Simulation summary

| Formula | Space group | System | Method | Remark | Result |
|---|---|---|---|---|---|
| Zr2CrTiMn2 | Cmcm | - | r2SCAN | - | density of states N(E) averaged over approximately E_F ± 0.4 eV 0.904 states/eV per atom |
| Sc3AsTe2 | C2/c | - | PET-OMAD-S (machine-learned potential) | - | B_0 74 GPa |
| rhombohedral B2 Mn1 O6 Sr1 | R-3, rhombohedral | selenium-for-oxygen substitution, 1 in 24 | EV93 | - | net μ_spin per cell 12 Bohr magnetons; maximum atom-resolved spin moment 2.870 Bohr magnetons |
| Sr3As2 | Immm | (010) surface, 8.9 Å film | HSE06 | - | mean nearest-neighbour (NN) spacing 3.047 Å; slab thickness between the outermost nuclei 6.524 Å; closest atom–atom distance 2.962 Å |
| In6GaN2As5 | Cm | Cd substituting for In (site 2 of 6), 1 in 18 | BEEF-vdW | - | density of states N(E) averaged over approximately E_F ± 0.4 eV 0.149 states/eV per atom |
| Ag2Cu2TiS4 | I-42m | Sc substituting for Ti, 1 in 4 | LDA | doubtful: it includes the strain energy of another functional's geometry | substitution energy E_sub 0.41 eV |
| hexagonal Ir3 Mo1 | P63/mmc, hexagonal | titanium-for-molybdenum substitution, 1 in 6 | PBEsol | - | substitution energy E_sub -1.83 eV |
| tetragonal Ga2 Ni1 Rh1 Sr1 | I-4m2, tetragonal | cobalt-for-rhodium substitution, 1 in 5 | r2SCAN | - | density of states N(E) averaged over approximately E_F ± 0.4 eV 0.458 states/eV per atom |
| Cd2GeSe4 | I-4 | - | r2SCAN+D3(BJ) | - | computed widest band gap in the vicinity of the Fermi level 1.455 eV; computed energy gap between occupied and unoccupied states 1.455 eV |
| MoSi3C4 | Cm | (010) surface, 6.1 Å film | HISS | doubtful: it includes the strain energy of another functional's geometry | E_surf 2.30 J/m² |
| tetragonal Al2 Ru3 Ta1 | P4/mmm, tetragonal | - | PBEsol | - | density of states N(E) averaged over approximately E_F ± 0.4 eV 0.429 states/eV per atom |
| Si2 Te1 | - | chlorine-for-tellurium substitution in a sheet, 1 in 8 | PBEsol+D3 | doubtful | vacuum work function 3.90 eV |